{"formula": "amorphous InGaZnO4 of low density (4.75 g/cm³)", "case": "O atom (bonded to 2 In and 1 Zn; to 3 In and 1 Zn without the defect; 2.92 Å from the defect) at interstitial H (charge -1; as a hydroxyl; nearest metals In at 2.6 Å, Zn at 2.7 Å, In at 2.7 Å, Ga at 3.0 Å and Ga at 3.1 Å)", "xc": "r2SCAN meta-GGA", "remark": "not checked against measurements; a learned potential made the glass; metals trap two of the electrons, and in HSE06 such forms are almost never as stable as charge +1; without the cell's charged background, about 0.2 eV higher per unit of positive charge; with the core hole its sign may differ", "initial-state chemical shift of the O 1s binding energy from its mean in the defect-free film [eV]": -0.96, "ΔE_B(O 1s, initial state) with respect to the same site in the defect-free cell [eV]": -1.01}